Simulation summary

According to r2SCAN+rVV10 and r2SCAN, Ge2O3 in R-3 has a frequency ω of the strongest infrared-active mode of 470 cm^-1, a band strength A of the most intense IR absorption of 1904 km/mol, an infrared intensity sum of 4114 km/mol and a maximum polar-mode LO frequency ωLO of 736 cm^-1.
According to HSE06 with spin–orbit coupling, holes in triclinic BaGa2(P2O7)2 in P-1 has a S at carrier concentration 1e+18 cm⁻³ and T = 600 K of 772 μV K⁻¹, a S at carrier concentration 1e+19 cm⁻³ and T = 600 K of 574 μV K⁻¹, a S at carrier concentration 1e+20 cm⁻³ and T = 600 K of 375 μV K⁻¹ and a S at carrier concentration 1e+21 cm⁻³ and T = 600 K of 178 μV K⁻¹.